Calculated properties

Q: What does DD-PBE0 on HSE06 geometries give for the As_{Si}–Hᵢ complex in quartz (SiO₂) [P3₂21] (charge -1, spin 1/2, about C1 symmetry, nucleus: O with 1 Si at 1.60 Å and 1 As at 1.87 Å, 1.87 Å from the atom with the most spin) (remark: this charge is never the stable one)?
A: The isotropic ¹⁷O hyperfine coupling a is -3.11 MHz, the axial ¹⁷O hyperfine coupling b (A∥ = a + 2b) is -5.60 MHz, the quadrupole coupling eQVzz/h of ¹⁷O is -6.46 MHz and the net spin on the atom (in its Voronoi cell) is 0.035 electrons.

Q: What does PBEsol on HSE06 geometries give for Ge on Al's site next to a vacancy of Al in alpha-Al2O3 [R-3c] (charge 0, spin 1, about C1 symmetry, nucleus: O with 4 Al at 1.86 to 2.04 Å, 2.3 Å from the atom with the most spin, mean of 2 alike) (remark: the ground state is unsure)?
A: The isotropic ¹⁷O hyperfine coupling a is -11.0 MHz, the axial ¹⁷O hyperfine coupling b (A∥ = a + 2b) is -11.8 MHz, the quadrupole coupling eQVzz/h of ¹⁷O is 3.14 MHz and the net spin on the atom (in its Voronoi cell) is 0.144 electrons.

Task: estimate the r2SCAN on HSE06 geometries result for the Hᵢ–Hᵢ complex in monoclinic HfO₂ [P2₁/c] (charge -1, spin 1/2, about Ci symmetry, nucleus: O with 4 Hf at 2.10 to 2.26 Å and 1 H at 2.37 Å, 2.37 Å from the atom with the most spin, mean of 2 alike) (remark: this charge is never the stable one; in a test radical the isotropic part was over 25% off the all-electron value).
Answer: isotropic ¹⁷O hyperfine coupling a -14.7 MHz and axial ¹⁷O hyperfine coupling b (A∥ = a + 2b) -3.70 MHz

Task: estimate the DD-PBE0 on HSE06 geometries result for W on Ga's site in β-Ga2O3 [C2/m] (charge +2, spin 1/2, on the Ga site with 6 O at a mean 2.00 Å, about Cs symmetry, nucleus: O with 2 Ga at 1.89 to 2.04 Å and 1 W at 1.93 Å, 1.93 Å from the atom with the most spin, mean of 2 alike).
Answer: isotropic ¹⁷O hyperfine coupling a 3.43 MHz, axial ¹⁷O hyperfine coupling b (A∥ = a + 2b) -7.24 MHz and net spin on the atom (in its Voronoi cell) 0.050 electrons